compound  symmetry  system  theory  remark  result
reaction Mo(PhMe)2* → Mo(PhMe)* + PhMe* on Mo(110) precovered with 9.1 H per nm²  -  surface cell area 1.75 nm²  optB88-vdW//rev-vdW-DF2  the same calculation in rev-vdW-DF2 missed its lab check on clean surfaces' barriers; the path may rise further; only an estimate, as no saddle converged  activation barrier from the adsorbed reactant 0.92 eV
alpha-quartz silica  P3221, No. 154  (Cu_{i}–Mg_{Si}) defect complex, charge +2, spin 3/2, about C1 symmetry, nucleus: O with 1 Si at 1.63 Å, 1 Cu at 1.85 Å and 1 Mg at 1.92 Å, 3.13 Å from the atom with the most spin  DD-PBE0 on HSE06 geometries  -  isotropic ¹⁷O hyperfine coupling a -10.9 MHz; axial ¹⁷O hyperfine coupling b (A∥ = a + 2b) -3.26 MHz; quadrupole coupling eQVzz/h of ¹⁷O 4.06 MHz; net spin on the atom (in its Voronoi cell) 0.056 electrons
MgZnO2 in space group Pmc2₁ doped to 2.6×10²¹ cm⁻³ with Ga on the Mg sublattice (12.5% of sites)  -  ordered alloy, neutral dopants in a periodic supercell, undoped r2SCAN lattice parameters, without SOC  LAK on r2SCAN geometries  the same calculation in HSE06 missed its lab check  Fermi level above the valence band edge 4.199 eV; rise of the absorption edge 1.370 eV; optical effective mass of the electrons 0.602 m_e; unscreened plasma energy 2.46 eV
HfO2  Pca21  polar orthorhombic structure, axes b < c < a, in shear on (001) along [010], other stresses relaxed  DFT-r2SCAN  -  stiffness of the softest long-wavelength acoustic wave (at 10.5% shear strain) 48.3 GPa
reaction Ni(iPr-dad)* → Ni* + iPr-dad* on Al-terminated NiAl(100)  -  iPr-dad: 1,4-diisopropyl-1,4-diazabutadiene  r2SCAN+rVV10//rev-vdW-DF2  this method puts whole depositions too far uphill  reaction energy (each species adsorbed separately) -0.23 eV
a-In–Ga–Zn–O with cation ratio In:Ga:Zn = 3:2:1  -  O atom (bonded to 1 In and 2 Ga; 2.99 Å from the defect) at an O vacancy holding one H (charge +1; as H on metal; the missing O was bonded to 1 In, 1 Ga and 1 Zn; nearest metals Ga at 1.8 Å, Zn at 1.9 Å, In at 2.3 Å, Ga at 3.2 Å and Ga at 3.5 Å)  DFT-r2SCAN  such values missed their lab check; a learned potential made the glass; the sign means little, as η is near 1  quadrupole coupling C_Q of ¹⁷O 4.39 MHz; field-gradient asymmetry η 0.93
bare RuO2(110)  -  ordered monolayer of the amine C12H27N (R-NH2 → RNH2*, R = dodecyl), 2.55 molecules per nm², 1 per cell  BEEF-vdW on rev-vdW-DF2 geometries  this kind of calculation missed its lab check; r2SCAN+rVV10's magnetism here may be an artefact; such changes were mostly too negative; without spin, though the layer may be magnetic  change in work function on coating -1.76 eV
alpha-alumina  -  point defect Re_{Al}, charge +2, spin 1, about C1 symmetry, nucleus: Al with 6 O at 1.81 to 2.05 Å, 2.9 Å from the atom with the most spin  DFT-HSE06  the isotropic part lacks core polarization  isotropic ²⁷Al hyperfine coupling a 8.72 MHz; axial ²⁷Al hyperfine coupling b (A∥ = a + 2b) 0.96 MHz
clean ZrN(100) surface  -  ordered monolayer of the thiol C6H6S (R-SH → RS* + ½ H2, R = phenyl), surface density 3.18 molecules per nm², 1 in each cell  r2SCAN+rVV10 on rev-vdW-DF2 geometries  not checked against measurements  reaction energy per molecule (from the uncoated surface and the gas, negative if favourable) -2.64 eV; work function of the uncoated surface 2.28 eV
ZB gallium arsenide  -  (V_{As}–Zn_{Ga}) defect complex, energetically preferred configuration in each charge state  DD-r2SCAN  -  relaxation volume (charge +2, Fermi level at the valence band top) 19.6 Å³; relaxation volume (charge +2, Fermi level at the conduction band bottom) 56.1 Å³; slope of the formation energy with tensile biaxial strain in the (001) plane (charge +2, Fermi level at the valence band top) -105 meV/%; slope of the formation energy with tensile strain under uniaxial stress along [110] (charge +2, Fermi level at the valence band top, minimum over orientations) -61 meV/%; slope of the formation energy with tensile strain under uniaxial stress along [110] (charge +2, Fermi level at the valence band top, maximum over orientations) -42 meV/%
3R-molybdenum disulfide  -  point defect Sr_{Mo}  DD-RSH-CAM  a further charge may be stable; a charge may not be stable  lowest stable charge -2 e
a free-standing (001) film of 10 cation layers cut from rutile (P42/mnm) TiO2  -  2×2 cell, with 3 × (O added as a peroxide) on each face per 84 Å² cell  r2SCAN+rVV10  not checked against measurements  surface stress along the cell's 9.17 Å edge (positive if tensile) -0.15 N/m; surface stress perpendicular to the cell's 9.17 Å edge (positive if tensile) 0.27 N/m; magnitude of the shear surface stress along the cell's 9.17 Å edge 0.06 N/m
amorphous ternary oxide containing indium and zinc in a mole ratio of 1 to 3  -  O atom (bonded to 1 In and 3 Zn; 3.91 Å from the defect) at an O vacancy holding two H (charge +2; as one H on metal and a hydroxyl; the missing O was bonded to 4 Zn; nearest metals Zn at 1.9 Å, Zn at 1.9 Å, Zn at 2.1 Å, Zn at 3.2 Å and Zn at 3.4 Å)  HSE06 on r2SCAN geometries  such values missed their lab check; a learned potential made the glass  quadrupole coupling C_Q of ¹⁷O 2.86 MHz
amorphous ternary oxide containing indium and zinc in a mole ratio of 1 to 1  -  Zn atom (neighbours O at 1.95, 1.98 and 2.02 Å; H at 1.62 Å; nearest metal Zn at 2.78 Å; 1.62 Å from the defect) at an O vacancy holding one H (charge -1; as H on metal; the missing O was bonded to 1 In and 2 Zn; nearest metals Zn at 1.7 Å, Zn at 1.9 Å, In at 2.1 Å, Zn at 3.3 Å and Zn at 3.5 Å)  LAK on r2SCAN geometries  such values missed their lab check; a learned potential made the glass; it may ionize in a larger cell; metals trap two of the electrons, and in HSE06 such forms are almost never as stable as charge +1; the sign means little, as η is near 1  quadrupole coupling C_Q of ⁶⁷Zn -15.5 MHz; field-gradient asymmetry η 0.96
the reaction Mo(NH)(CO)4* → Mo(NH)(CO)3* + CO* on Mo/N-terminated β-Mo2N(001)  -  -  optB88-vdW//rev-vdW-DF2  this method puts whole depositions too far uphill  reaction energy (each species adsorbed separately) -0.37 eV
rutile GeO2 (P42/mnm) with Ti on 2.08% of the Ge sites (7.5×10²⁰ cm⁻³)  -  periodic array of neutral dopants, at the undoped r2SCAN lattice, no spin-orbit coupling  LAK on r2SCAN geometries  not checked against measurements  shift of the valence band edge on doping (aligned at the host's cores) -0.002 eV; spectral weight kept by the valence band edge 100 %; share of the valence band edge on Ti 0.0 %; shift of the conduction band edge on doping (aligned at the host's cores) 0.099 eV; spectral weight kept by the conduction band edge 89 %; share of the conduction band edge on Ti 6.6 %
gas-phase Nb(CH3)2F3 + Al(CH3)3 ligand-exchange product complex before dissociation into Nb(CH3)3F2 and Al(CH3)2F  -  singlet spin state  ωB97M-V//ωB97X-D3(BJ)  not checked against measurements  enthalpy at 298 K relative to the separated reactants -128.8 kJ/mol
hydroxylated m-ZrO2(-111) at a bridging OH coverage of 4.5 nm⁻²  -  C atom (in C12H10Co2O6; bonded to O and Co; one of 5 alike) of reacted dicobalt hexacarbonyl tert-butylacetylene (rearranged), surface coverage 0.75 nm⁻²  r2SCAN on r2SCAN+rVV10 geometries  other products may be lower; less sure, as electrons probably drifted into a level that the hole pulls down  Bader charge of C (with the core hole, counting its charge) 0.32 e; adsorbate's gain of Bader electrons with the core hole (which overstates the charge transfer) 0.15
p(2×2)-O/Ir(111) (0.25 ML, fcc hollow)  -  Cl atom (bonded to 2 Ir of the surface) of reacted SiMe2Cl2 (split into C2H6ClSi (on Ir and O) and Cl (on Ir)), surface coverage 0.98 nm⁻²  PBEsol ΔSCF on r2SCAN+rVV10 geometries  not checked against measurements; other products may be lower  core-level Cl 2p3/2 binding-energy shift (relative to Cl bonded to Si in gaseous SiMe2Cl2, after adding the adsorbate-free surface's work function) -1.79 eV
clean TiN(100)  -  C atom (in C11H10Co2O5; bonded to O and 2 Co) of the adsorbed product of the step CCTBA → CO* + C11H10Co2O5* (CCTBA dissociates at its Co-C bond), surface coverage 0.86 nm⁻²  RPBE ΔSCF on r2SCAN+rVV10 geometries  its lab check passed, but had no case like this; the product may have lower forms  core-level C 1s binding energy (from the Fermi level, calibrated to one measured line) 285.85 eV
(0001)-oriented β-Si3N4 with 6.0 NH2 and 6.0 NH surface species per nm²  -  band of the Si-N stretch of NH2 bonded to Si (mixed with the motion of the slab's own bonds; one mode per cell) at the reacting site before the step N-H* + SiHCl3 → N-SiHCl2* + HCl, cell area 1.5 nm²  DFT-PBEsol  -  mean length of the stretching bonds 1.732 Å
gas-phase ZrH2F2 + SiH4 ligand-exchange product complex before dissociation into ZrH3F and SiH3F  -  singlet spin state  r2SCAN-D4//ωB97X-D3(BJ)  not checked against measurements  enthalpy at 298 K relative to the separated reactants 76.2 kJ/mol
bixbyite In2O3  Ia-3  Mo on In's site next to Si on In's site, charge +2, spin 1, on the In site with 6 O at a mean 2.19 Å and the In site with 6 O at a mean 2.19 Å, about C1 symmetry, nucleus: Mo with 6 O at 1.92 to 2.27 Å, part of the defect and with the most spin  r2SCAN on HSE06 geometries  -  net spin on the atom (in its Voronoi cell) 1.550 electrons
In-for-As substitution near the interface of HfO2 with In-terminated InAs(001)  -  5.0 Å into the InAs from interface 2, the lower cation-terminated (001) face of InAs against HfO2, at a site bonded to 4 In  HISS  one site in one model; the same calculation in HSE06 missed its lab check  effective correlation energy U (charge +1) 0.29 eV; effective correlation energy U (charge 0) 0.28 eV; effective correlation energy U (charge -1) 0.37 eV